1. annealed Ge (top layer: 30 nm, Ga 1×10²⁰/cm³, substrate: P 5×10¹⁷/cm³, anneal: 680 °C, 55 s): VASP (r2SCAN) with the Fermi model active doping level at the surface 10.0 10¹⁹ cm⁻³
2. 20-nm-thick silicon with 4×10²⁰ P atoms/cm³ on a wafer with 1×10¹⁸ B atoms/cm³ following heat treatment at 1250 °C for 0.0015 s: r2SCAN solubility by mass action in a pair-diffusion simulation active doping level at the surface 30.5 10¹⁹ cm⁻³